MgO8P2SrV (P-1) was studied in r2SCAN+U, where its m_e* (23° from [100]) equals 0.46 m0, its electron effective mass along a direction 6° from [111] equals 0.53 m0 and its electron effective mass along a direction 11° from [01−1] equals 0.54 m0.
Na2NpSnO6 (sodium neptunium tin oxide) (P21/c) was studied in r2SCAN meta-GGA, where its electron effective mass along b equals 1.4 m0, its conduction-band effective mass along a equals 2.1 m0 and its electron effective mass perpendicular to the ab plane equals 5.2 m0.
Within r2SCAN meta-GGA, AuRhS2 (gold rhodium sulfide) (C2/c) is found to have an electron effective mass along a direction 11° from [101] of 0.26 m0, a m_e* at 20° from c of 0.29 m0 and an electron effective mass along b of 0.60 m0.
Within r2SCAN+rVV10, ScPaI6 (scandium protactinium iodide) (C2/m) is found to have an effective electron mass m*_e (∥ [101]) of 0.55 m0 and an effective electron mass m*_e (∥ [10−1]) of 5.8 m0.